Calculated properties

formula	case	method	remark	A_iso(¹¹⁵In) [MHz]	anisotropic ¹¹⁵In hyperfine interaction constant b (A∥ = a + 2b) [MHz]
InP	P(In)-C(P) pair, charge 0, spin 1/2, about Cs symmetry, nucleus: In with 4 P at 2.56 to 2.58 Å, 2.58 Å from the atom with the most spin	r2SCAN on HSE06 geometries	the isotropic part lacks core polarization; in a test radical the isotropic part was over 25% off the all-electron value	222	11.8